Computed values

formula & space group & theory & density of electronic states g(E) within roughly 0.4 eV on either side of the Fermi level [states/eV per atom] \\
\hline
La3NiAl3Ge2 & P-62m & r²SCAN & 0.485 \\